Simulation summary

Crystal; Case; Functional; top filled electronic level, measured from the vacuum level on the side where the atom sits [eV]; Energy of the lowest unoccupied state referenced to the atom-side vacuum level [eV]
one Cd atom on free-standing pristine monolayer 1T-HfS2; where it lands, in a periodic sheet of 48 atoms; HSE06+rVV10 on r²SCAN+rVV10 geometries; -5.72; -4.88